crystal & case & theory & remark & result \\
\hline
fluorine-functionalized amorphous HfO$_2$ at a coverage of 6.7 F/nm² & (cyclopentadienyl)tris(dimethylamido)hafnium adsorbed, cell footprint 1.19 nm² & r2SCAN+rVV10 & one patch of a glass that a learned potential made; the slab has a lower form & nearest-neighbor distance from the molecule's Hf to surface F 2.24 Å; nearest-neighbor distance from the molecule's N to surface Hf 2.45 Å; percentage elongation of the most stretched Hf-N bond of the adsorbate 10 %; total Bader charge of the adsorbed molecule 0.19 e \\
bare TiN(100) & trimethylgallium adsorbed on a full inhibitor layer of butanethiol (bound by BuSH → C4H9S* + ½ H2; 5.6 per nm²), 1.78 nm² cell & r2SCAN+rVV10 & not checked against measurements; its electronic state is in doubt; the reference layer relaxed to a lower form & molecular E$_{ads}$, negative for exothermic adsorption -0.38 eV \\
amorphous WO3 with 4.1 OH per nm² (a model of tungsten's native oxide) & H2 adsorbed on a full inhibitor layer of acetic acid (bound by AcOH + OH* → C2H3O2* + H2O; 3.4 per nm²), 1.46 nm² cell & r2SCAN+rVV10 & one patch of a glass that a learned potential made; the reference surface relaxed to a lower form & nearest-neighbor distance from the molecule's H to surface O 2.83 Å; total Bader charge of the adsorbed molecule 0.01 e \\
bare copper(111) & trichloro(cyclopentadienyl)hafnium adsorbed on a full inhibitor layer of acetic acid (bound by AcOH → C2H3O2* + ½ H2; 6.7 per nm²), less one molecule per cell,, 1.48 nm² slab cell, gas phase at 10 Pa & transition-state theory on r2SCAN+rVV10 & not checked against measurements; the adsorbed precursor has a lower state, perhaps behind a barrier; with estimated vibrations & log₁₀ of the equilibrium fractional surface coverage of the undissociated molecule at 250 °C, reactions excluded -10.0 \\
W(110), with half a layer of O in threefold hollows (2×1) & reaction [C4H9S]* + MoCl5 → Cl* + [C4H9S]MoCl4 at a full inhibitor layer of butanethiol (bound by BuSH → C4H9S* + ½ H2; 5.3 per nm²), 1.70 nm² cell, gas at 10 Pa & transition-state theory on optB88-vdW//r2SCAN+rVV10 & not checked against measurements; a higher saddle may lie on the way; an inhibitor lifts off the surface, over an unknown barrier; each molecule is taken to wait as the bound ion; from a constrained structure, not a true saddle; with estimated vibrations & log10 of the rate constant of the reverse reaction in s⁻¹ at 400 °C -0.2; log10 of the reactive sticking coefficient at 400 °C -8.2 \\
amorphous SiO2 with 4.1 OH per nm² & reaction [C7H17NO2Si]H* + Ru(EtCp)2 → [C7H17NO2Si]Ru(EtCp)* + EtCpH (Ru(EtCp)2 = bis(ethylcyclopentadienyl)ruthenium) at a full inhibitor layer of (3-aminopropyl)triethoxysilane (bound by APTES + H* → SiC7H18NO2* + C2H6O; 1.4 per nm²), 1.45 nm² cell, gas at 10 Pa & transition-state theory on r2SCAN+rVV10 & not checked against measurements; an unconfirmed saddle; one patch of a glass that a learned potential made; the slab has a lower form; with estimated vibrations & Arrhenius activation energy for reaction from the adsorbed state (250 °C) 2.58 eV; log10 of the rate constant of the reverse reaction in s⁻¹ at 250 °C 10.1; log10 of the reactive sticking coefficient at 250 °C -24.8 \\
β-Si$_3$N$_4$(0001) terminated with 6.0 Cl/nm² and 6.0 NH/nm² & reaction Cl* + Hf(NMe2)4 → NMe2* + HfCl(NMe2)3 (Hf(NMe2)4 = tetrakis(dimethylamido)hafnium), 1.50 nm² slab cell, gas phase at 10 Pa & transition-state theory on HSE06-D3(BJ)//r2SCAN+rVV10 & r2SCAN+rVV10 missed its lab check on sticking probabilities & log10 of the net rate per site in s⁻¹ at 150 °C, for this reaction in the absence of competing ones -24.9; log10 of the net rate per site in s⁻¹ at 250 °C, for this reaction in the absence of competing ones -21.4; log10 of the net rate per site in s⁻¹ at 350 °C, for this reaction in the absence of competing ones -19.0; log10 of the net rate per site in s⁻¹ at 450 °C, for this reaction in the absence of competing ones -17.3 \\
bare ruthenium(0001) & reaction [C5H14NSi]* + Ta(NtBu)(NMe2)3 → NMe2* + [C5H14NSi]Ta(NtBu)(NMe2)2* (Ta(NtBu)(NMe2)3 = (tert-butylimido)tris(dimethylamido)tantalum) at a full inhibitor layer of (dimethylamino)trimethylsilane (bound by SiMe3(NMe2) → SiC5H14N* + ½ H2; 1.9 per nm²), cell footprint 1.57 nm² & r2SCAN+rVV10 & not checked against measurements; from a constrained structure, not a true saddle & reaction barrier from the adsorbed state 3.16 eV \\
a-MoO$_3$ surface (4.1 OH nm⁻²) representing the native oxide of molybdenum & reaction Ru(EtCp)(dmpd) → RuC14H20* (in which its Ru-C bond parts; Ru(EtCp)(dmpd) = (2,4-dimethylpentadienyl)(ethylcyclopentadienyl)ruthenium), 1.46 nm² slab cell, gas phase at 10 Pa & transition-state theory on r2SCAN+rVV10 & this method missed its lab check on sticking probabilities; a spin crossing wasn't calculated; an approximate top, which may be no true saddle; an electron probably moves on adsorption; its electronic state is in doubt; one patch of a glass that a learned potential made; the adsorbed molecule is an ion; the path was followed in a higher electronic state; the product can fall back, so it assumes a further step that takes 1 s; with estimated vibrations & log10 of the net rate per site in s⁻¹ at 150 °C, for this reaction in the absence of competing ones -0.3; log10 of the net rate per site in s⁻¹ at 250 °C, for this reaction in the absence of competing ones -0.4; log10 of the net rate per site in s⁻¹ at 350 °C, for this reaction in the absence of competing ones -1.1; log10 of the net rate per site in s⁻¹ at 450 °C, for this reaction in the absence of competing ones -2.8 \\
bare molybdenum(110) & reaction MoO2Cl2 → MoOCl2* + O* at a full inhibitor layer of octylphosphonic acid (bound by OctPO3H2 → PC8H18O3* + ½ H2; 5.9 per nm²), 1.54 nm² slab cell, gas phase at 10 Pa & transition-state theory on optB88-vdW//r2SCAN+rVV10 & not checked against measurements; a structure isn't fully relaxed; from a constrained structure, not a true saddle; the final products' energy is unknown; the inhibitors move aside, over an unknown barrier; with estimated vibrations & log10 of the net rate per site in s⁻¹ at 250 °C, for this reaction in the absence of competing ones -39.8; log10 of the net rate per site in s⁻¹ at 400 °C, for this reaction in the absence of competing ones -31.2; log10 of the net rate per site in s⁻¹ at 550 °C, for this reaction in the absence of competing ones -25.7 \\
amorphous Al2O3 with 7.2 OH per nm², carrying the product of O-H* + RuCp2 → O-Ru(C5H5)* + CpH & reaction Ru(C5H5)* + H2 → RuH* + CpH, 1.11 nm² cell, gas at 10 Pa & transition-state theory on r2SCAN+rVV10 & not checked against measurements; a bond of the adsorbed molecule is much longer than in the gas; a lower path may exist; one patch of a glass that a learned potential made; the slab has a lower form; with estimated vibrations & base-10 logarithm of the Arrhenius A factor for reaction from the adsorbed precursor state in s⁻¹ at 250 °C 13.2; log10 of the forward rate constant from the adsorbed state (s⁻¹) at 250 °C 0.6 \\
wz-CoO(0001) with 5.7 bridging OH nm⁻², as a model of the native oxide on cobalt & reaction O-H* + Ru(tmm)(CO)3 → O-Ru(CO)3(tmm·H)* (Ru(tmm)(CO)3 = tricarbonyl(trimethylenemethane)ruthenium) at a full inhibitor layer of butanethiol (bound by BuSH + OH* → C4H9S* + H2O; 5.7 per nm²), less one molecule per cell,, 1.40 nm² slab cell, gas phase at 10 Pa & transition-state theory on rev-vdW-DF2//r2SCAN+rVV10 & not checked against measurements; a higher saddle may lie on the way; from a constrained structure, not a true saddle; other bonds change too; this method nearly closes the oxide's gap; with estimated vibrations & log10 of the rate constant of the reverse reaction in s⁻¹ at 250 °C -2.2 \\